According to rev-vdW-DF2, Ni(acac)2 adsorbed on Al/Ni-terminated NiAl(110) (acac: acetylacetonate) has a zero-point energy change on adsorption of -0.06 eV, a net Bader charge on the adsorbate of -0.90 e, a work function change on adsorption (one adsorbate per 1.64 nm²) of -0.93 eV and a highest harmonic wavenumber of the adsorbate of 3099 cm-1. At the rev-vdW-DF2 level, the MoBr3/Mo(321) adsorption system (remark: some starts fell apart, so it may be short-lived) shows a zero-point energy change on adsorption of 0.02 eV, a net Bader charge on the adsorbate of -1.12 e, a work function change on adsorption (one adsorbate per 1.11 nm²) of 0.01 eV and a highest harmonic wavenumber of the adsorbate of 196 cm-1. At the rev-vdW-DF2 level, NH3 on (131)-oriented C54 TiSi2 with a mixed Si/Ti terminating layer (crystal axes chosen so that a < b < c) shows a zero-point energy change on adsorption of 0.09 eV, a net Bader charge on the adsorbate of 0.05 e, a work function change on adsorption (one adsorbate per 1.11 nm²) of -0.75 eV and a highest harmonic wavenumber of the adsorbate of 3449 cm-1. According to rev-vdW-DF2, dmbd adsorbed on Ru(10-15) (dmbd: 2,3-dimethylbutadiene) has a zero-point energy change on adsorption of -0.03 eV, a net Bader charge on the adsorbate of -0.37 e, a work function change on adsorption (one adsorbate per 1.35 nm²) of -0.50 eV and a highest harmonic wavenumber of the adsorbate of 3075 cm-1. According to rev-vdW-DF2, CH3CH2CH3 on the Co/Si-terminated (100) surface of CoSi has a zero-point energy change on adsorption of -0.02 eV, a net Bader charge on the adsorbate of 0.01 e, a work function change on adsorption (one adsorbate per 1.17 nm²) of -0.33 eV and a highest harmonic wavenumber of the adsorbate of 3004 cm-1. According to rev-vdW-DF2, HN(CH3)2* on γ-TiAl(110) with Al termination has a zero-point energy change on adsorption of 0.07 eV, a net Bader charge on the adsorbate of -0.10 e, a work function change on adsorption (one adsorbate per 1.37 nm²) of -0.76 eV and a highest harmonic wavenumber of the adsorbate of 3290 cm-1. At the rev-vdW-DF2 level, Al(CH2CHCH2)(C2H5)2 on the Al/Co-terminated (110) surface of CoAl (remark: a bond is so stretched that an adsorbate may be little more than its pieces) shows a zero-point energy change on adsorption of -0.02 eV, a net Bader charge on the adsorbate of -0.07 e, a work function change on adsorption (one adsorbate per 0.91 nm²) of -0.45 eV and a highest harmonic wavenumber of the adsorbate of 3048 cm-1. According to rev-vdW-DF2, adsorbed SiCl3N(CH3)2 on silicon-terminated MoSi2(10-11) (hexagonal polymorph) has a zero-point energy change on adsorption of 0.02 eV, a net Bader charge on the adsorbate of -0.02 e, a work function change on adsorption (one adsorbate per 1.07 nm²) of -0.17 eV and a highest harmonic wavenumber of the adsorbate of 3028 cm-1. At the rev-vdW-DF2 level, Al(C2H5)Cl2 on the Al/Sc-terminated (111) surface of Al3Sc shows a zero-point energy change on adsorption of -0.01 eV, a net Bader charge on the adsorbate of -0.88 e, a work function change on adsorption (one adsorbate per 1.16 nm²) of 0.04 eV and a highest harmonic wavenumber of the adsorbate of 2982 cm-1. At the rev-vdW-DF2 level, Cl* on Rh(211) shows a zero-point energy change on adsorption of 0.03 eV, a net Bader charge on the adsorbate of -0.39 e, a work function change on adsorption (one adsorbate per 1.07 nm²) of 0.22 eV and a highest harmonic wavenumber of the adsorbate of 263 cm-1. According to rev-vdW-DF2, the Al(CH3)3/W(110) adsorption system (remark: some starts fell apart, so it may be short-lived) has a zero-point energy change on adsorption of -0.01 eV, a net Bader charge on the adsorbate of 0.00 e, a work function change on adsorption (one adsorbate per 1.14 nm²) of -0.71 eV and a highest harmonic wavenumber of the adsorbate of 3007 cm-1. At the rev-vdW-DF2 level, AlH(CH3)2 adsorbed on Al/Rh-terminated RhAl(110) (remark: a bond is so stretched that an adsorbate may be little more than its pieces) shows a zero-point energy change on adsorption of 0.01 eV, a net Bader charge on the adsorbate of 0.34 e, a work function change on adsorption (one adsorbate per 1.01 nm²) of -0.01 eV and a highest harmonic wavenumber of the adsorbate of 2985 cm-1. According to rev-vdW-DF2, the NO/Ir(111) adsorption system has a zero-point energy change on adsorption of 0.06 eV, a net Bader charge on the adsorbate of -0.52 e, a work function change on adsorption (one adsorbate per 1.03 nm²) of 0.17 eV and a highest harmonic wavenumber of the adsorbate of 1453 cm-1. According to rev-vdW-DF2, Al(C2H5)2(CH3) on Al-terminated Al3Ta(110) has a zero-point energy change on adsorption of 0.03 eV, a net Bader charge on the adsorbate of -0.98 e, a work function change on adsorption (one adsorbate per 1.4 nm²) of -0.28 eV and a highest harmonic wavenumber of the adsorbate of 2993 cm-1. According to rev-vdW-DF2, C2H2/θ-CuAl2(001) (Al-terminated) has a zero-point energy change on adsorption of 0.07 eV, a net Bader charge on the adsorbate of -1.79 e, a work function change on adsorption (one adsorbate per 1.46 nm²) of -0.09 eV and a highest harmonic wavenumber of the adsorbate of 2953 cm-1. At the rev-vdW-DF2 level, CH3NCH2 on Al-terminated Al3Ti(110) shows a zero-point energy change on adsorption of 0.04 eV, a work function change on adsorption (one adsorbate per 1.4 nm²) of -0.15 eV and a highest harmonic wavenumber of the adsorbate of 2964 cm-1. At the rev-vdW-DF2 level, CH3CH2CH3 on Si-terminated Mo3Si(110) shows a zero-point energy change on adsorption of -0.01 eV, a net Bader charge on the adsorbate of -0.02 e, a work function change on adsorption (one adsorbate per 1.35 nm²) of -0.25 eV and a highest harmonic wavenumber of the adsorbate of 3002 cm-1. According to rev-vdW-DF2, SiF4 on the Co/Si-terminated (110) surface of CoSi2 has a zero-point energy change on adsorption of 0.02 eV, a net Bader charge on the adsorbate of -0.06 e, a work function change on adsorption (one adsorbate per 1.21 nm²) of -0.05 eV and a highest harmonic wavenumber of the adsorbate of 983 cm-1. According to rev-vdW-DF2, CH3NH2 on Al-terminated RuAl(100) (remark: the program warned about an electronic state) has a zero-point energy change on adsorption of 0.08 eV, a net Bader charge on the adsorbate of -0.11 e, a work function change on adsorption (one adsorbate per 1.07 nm²) of -0.77 eV and a highest harmonic wavenumber of the adsorbate of 3371 cm-1. According to rev-vdW-DF2, SiCl2 adsorbed on Si-terminated MnP-type RhSi(011) (axes b < a < c) has a zero-point energy change on adsorption of 0.05 eV, a net Bader charge on the adsorbate of 0.30 e, a work function change on adsorption (one adsorbate per 1.58 nm²) of 0.15 eV and a highest harmonic wavenumber of the adsorbate of 511 cm-1. According to rev-vdW-DF2, HCN on Si-terminated TaSi2(10-12) has a zero-point energy change on adsorption of 0.09 eV, a net Bader charge on the adsorbate of -2.23 e, a work function change on adsorption (one adsorbate per 1.53 nm²) of -0.15 eV and a highest harmonic wavenumber of the adsorbate of 3013 cm-1. At the rev-vdW-DF2 level, RuH2(PF3)4 adsorbed on Ru/Si-terminated CsCl-type RuSi(110) shows a zero-point energy change on adsorption of -0.05 eV, a net Bader charge on the adsorbate of -0.03 e, a work function change on adsorption (one adsorbate per 1.7 nm²) of -0.53 eV and a highest harmonic wavenumber of the adsorbate of 1346 cm-1. According to rev-vdW-DF2, SiF2 adsorbed on Ni/Si-terminated NiSi(111) (remark: some starts fell apart, so it may be short-lived) has a zero-point energy change on adsorption of 0.06 eV, a net Bader charge on the adsorbate of -0.11 e, a work function change on adsorption (one adsorbate per 1.16 nm²) of 0.34 eV and a highest harmonic wavenumber of the adsorbate of 853 cm-1. According to rev-vdW-DF2, surface-bound SiH3N(CH3)2 on silicon-terminated tetragonal WSi2(112) has a zero-point energy change on adsorption of 0.06 eV, a net Bader charge on the adsorbate of -0.05 e, a work function change on adsorption (one adsorbate per 1.24 nm²) of -1.01 eV and a highest harmonic wavenumber of the adsorbate of 3030 cm-1.